First-principles data

Compound & System & Method & Remark & Result \\
\hline
amorphous indium-zinc oxide (1:3 In:Zn) & 18 In atoms, defect-free quenched configuration #1 & HSE06 on r2SCAN geometries & such values missed their lab check, which had only other elements; a learned potential made the glass & mean absolute ¹¹⁵In NQCC (C_Q) over all In nuclei 210 MHz; ¹¹⁵In QCC C_Q (mean magnitude over the 8 atoms with an oxygen coordination number of 5) 226 MHz; ¹¹⁵In QCC C_Q (mean magnitude over the 9 atoms with an oxygen coordination number of 6) 203 MHz \\
4H-SiC(0001), with one OH on each top Si atom & Br atom (bonded to Hf; accepting an H bond from O; one of 4 alike) of intact adsorbed HfBr4, coverage 1.02 per nm² & PBEsol ΔSCF on r2SCAN+rVV10 geometries & not checked against measurements; an idealized termination & Br 3d5/2 binding energy shift relative to Br bonded to Hf in gas-phase HfBr4 -3.35 eV \\
CH3O adsorbed on Ru(0001) precovered with 1.3 PhEt per nm² & 1.59 nm² cell, PhEt: ethylbenzene & RPBE//rev-vdW-DF2 & the same calculation in rev-vdW-DF2 missed its lab check on clean surfaces; the clean surface's cell may differ in width & change in adsorption energy relative to the clean surface (positive = weaker binding) 0.17 eV \\
tetragonal MgF2 & phosphorus incorporated on the magnesium sublattice (P(Mg)) & HSE06 & - & FWHM at room temperature of the luminescence from hole capture by a centre of charge 0 1.03 eV \\